DFT results

ZrMoSiN (R3m, #160); r²SCAN; density of states N(E) averaged over approximately EF ± 0.2 eV: 0.694 states/eV per atom; mean carrier speed at the Fermi energy: 3.130 10⁵ m/s
Tl2LiInCl6 (P-3m1), +1% uniaxial strain along [0001]; PET-OMat-S (machine-learned potential); V/N: 29.1 Å^3/atom
PbAl2SnO6 (P4/mmm, #123); MACE-MPA-0 (machine-learned potential); Voigt–Reuss–Hill shear modulus: 50.91 GPa; VRH-averaged elastic modulus E: 138.6 GPa; elastic constant C11: 211.8 GPa; elastic constant C12: 163.9 GPa; elastic constant C13: 123.8 GPa; elastic constant C33: 256.8 GPa
Sn5Si7 (Cm, #8), -1% biaxial strain in the (001) plane; GFN1-xTB (tight binding); V/N: 25.6 Å^3/atom
TiAg3 (Pm-3m, #221); GGA-PBE; formation energy per atom: 0.21 eV per atom
Li2VNbO6 (R3, #146); CHGNet 0.3.0 (machine-learned potential) (remark: without LO-TO splitting); maximum zone-center phonon frequency (no LO-TO splitting): 806 1/cm
KScTi2O6 (P4/mmm, #123); HSE; calculated minimum vertical band gap: 3.344 eV
GeSn5N8 (Pm, #6); r²SCAN; calculated minimum vertical band gap: 0.694 eV
ThPdSn (F-43m); GGA-PBEsol (remark: without LO-TO splitting); maximum zone-center phonon frequency (no LO-TO splitting): 140 1/cm
LuIn3 (Pm-3m, #221); MACE-MPA-0 (machine-learned potential); lowest q = 0 optical phonon frequency ν_opt (minus sign if imaginary): 82.52 1/cm
Ag3Cd (Pnnm, #58), -0.5% biaxial strain in the (100) plane; GGA-PBEsol; lattice constant a: 5.007 Å; b lattice parameter: 9.418 Å; unit cell dimension c: 2.928 Å; ρ_calc: 10.49 g cm⁻³; mean NN distance: 2.883 Å; shortest Ag–neighbor distance in the first coordination shell: 2.881 Å
Ba2RuTaO6 (P4/mmm, #123); HSEsol; largest single-site spin moment (m_max): 0.794 Bohr magnetons